First-principles data

formula  symmetry  system  functional  result  measured
Fe4CoPt2Ni  Cm  Ag substituting for Pt (next to 8 Fe, 2 Ni and 2 Pt), 12.5% Ag  DFT-PBEsol  D(E) averaged from about 0.4 eV below to about 0.4 eV above E$_F$ 0.901 states/eV per atom; spin polarization near the Fermi level -34.25 %; total spin moment per cell 53.8 μ_B; largest on-site spin moment 2.773 μ_B  -
In2Te5  Cmc21  -  rev-vdW-DF2  ΔE$_f$ -0.2 eV/atom  In2Te5 (phase not stated): formation enthalpy = -175.3 kJ/mol (298.15 K)